Computed values

Q: What does r2SCAN give for ordered Sr0.5Ca0.5Zn (space group P4/mmm)?
A: The L* (CIELAB colour) is 82, the CIELAB red-green coordinate a* is -3, the yellowness (b*) is -1 and the C* (CIELAB color) is 3.

Task: estimate the r2SCAN result for Pa3N4Se (space group P4/mmm).
Answer: L* (CIELAB colour) 65, CIELAB red-green coordinate a* 0.00, yellowness (b*) -7 and C* (CIELAB color) 7